Simulation summary

TiN(111) with a monolayer of O occupying the next N sites and an H:O ratio of 1:3 in that layer, versus amorphous HfO2 with 6.7 OH per nm², initial uptake of tetrakis(dimethylamido)hafnium after the inhibitor acetylacetone (enol) (100 Pa; a layer with a one-molecule gap in each cell wherever it stays), precursor pressure at the surface 10 Pa | transition-state theory on r2SCAN+rVV10 (no better than guessing on published processes) (remark: this method missed its lab check on sticking probabilities; first steps on ideal surfaces, not a film's selectivity; one patch of a glass that a learned potential made; the limits are for a further step that takes 1 s or no time; this approach missed its lab check on selectivity; uptake on HfO2 is rough; uptake on oxidised TiN is rough) | lower bound of log10 of the oxidized-TiN-to-HfO2 uptake-rate ratio at 150 °C 7.3 | lower bound of log10 of the oxidized-TiN-to-HfO2 uptake-rate ratio at 250 °C 7.9 | lower bound of log10 of the oxidized-TiN-to-HfO2 uptake-rate ratio at 350 °C 8.3 | upper limit of log10 of the uptake rate on oxidised TiN over that on HfO2 at 150 °C 18.0 | upper limit of log10 of the uptake rate on oxidised TiN over that on HfO2 at 250 °C 17.3 | upper limit of log10 of the uptake rate on oxidised TiN over that on HfO2 at 350 °C 16.1